Task: estimate the r²SCAN+rVV10 result for the (100) face of triclinic C₁₂H₁₀Dy₂O₁₆ in P1̄, No. 2 (top layer H, then H, HO (out of DyCHO₃), O (out of HO), H (out of HO), O, DyCO₂ (out of DyCHO₃), H and 2 C, from the bulk band edges) (remark: 4f levels left out).
Answer: EA 2.19 eV

Task: estimate the DFT (r2SCAN) result for a dilute Mn solute in Zr3Te in I-4 (remark: it replaces Te).
Answer: enthalpy of dissolution per solute atom at saturation 0.35 eV, volume change -3.9 Å³ per solute atom and μ_solute 3.5 μB

Q: What does hybrid DFT (HSE06) give for a S antisite on the Zn site in monoclinic Zn₃TeS₂ in Cc, No. 9 (4a (0.04, 0.4, 0.03))?
A: The transition level ε(0/+1) measured from the VBM is 0.47 eV, the transition level ε(0/+1) measured down from the CBM is 2.11 eV, the transition level ε(−1/0) measured from the VBM is 1.41 eV, the transition level ε(−1/0) measured down from the CBM is 1.17 eV, the transition level ε(−2/−1) measured from the VBM is 1.56 eV and the transition level ε(−2/−1) measured down from the CBM is 1.02 eV.

Task: estimate the r²SCAN+rVV10 result for monoclinic PtTe₂F in C2/m, No. 12.
Answer: depth of the monolayer conduction band minimum below the vacuum level 5.18 eV, monolayer thickness excluding van der Waals radii 5.66 angstrom, basal spacing of the crystal 6.38 angstrom and nearest atom-pair distance across the interlayer gap 2.97 angstrom

Task: estimate the DFT (r2SCAN) result for the (101) face of beta-gadolinium molybdate in P4̄2₁m, No. 113 (top layer O, then O and O, from the bulk band edges).
Answer: EA 3.64 eV

Task: estimate the r²SCAN+rVV10 with HSE06 band edges result for a H interstitial defect in O1-nickel dioxide (remark: further charges may be stable).
Answer: unpaired electron number in the q = +1 state 0.00 and unpaired electron number in the q = 0 state 1

Task: estimate the r²SCAN with HSE06 band edges result for a Be vacancy in tetragonal Be₂SnSiAs₄ in I4̄, No. 82 (2c site at fractional coordinates (0, 0.5, 0.25), growth optimized for forming this defect) (remark: further charges may be stable).
Answer: formation energy (EF = Eg/2) 1.46 eV

Task: estimate the hybrid DFT (HSE06) result for the (100) face of tetragonal sodium tetraphenylborate in I4̄2m, No. 121 (top layer 2 H, then 2 H, 2 C, 2 H, 2 C, 2 C and 2 C, from the bulk band edges).
Answer: E_vac − E_VBM 5.88 eV

Task: estimate the r²SCAN+rVV10 result for a random solid solution of PbTe₁₋ₓSₓ (x = 0.114) in Fm3̄m, No. 225.
Answer: energy of mixing 14.2 meV per atom, regular-solution interaction parameter 0.281 eV per shared site, volumetric mass density 8.07 g/cm3 and excess volume relative to Vegard's law 0.3 %

Q: What does DFT (r2SCAN) give for the (10-14) surface of Sc2BiSe in R-3m (ending in Sc over BiSe)?
A: The surface energy σ is 0.45 J/m2.

Q: What does hybrid DFT (HSE06) give for N at the O position in tetragonal zirconium silicate in I4₁/amd, No. 141?
A: The zero-phonon line (ZPL) for electron capture at q = 0 is 3.96 eV, the Franck-Condon shift dFC for capture of an electron by a center of charge 0 is 1.33 eV, the average phonon energy for electron capture in charge state 0 is 71 meV, the lower bound on the Huang–Rhys factor S for electron capture in charge state 0 is 18.9, the classical electron capture barrier for charge state 0 is 1.29 eV and the PL band maximum ħω_max for radiative capture of a CBM electron in charge state 0 is 2.63 eV.

Task: estimate the DFT (r2SCAN) result for the (001) face of monoclinic Ba₂Cu(BO₃)₂ in C2/m, No. 12 (top layer Ba, then 2 O).
Answer: calculated surface electronic gap 1.55 eV